Computed values

Calculations on copper silver chloride (CuAgCl$_2$) in #115 with r2SCAN meta-GGA yield a volume of 22.5 Å³ per atom.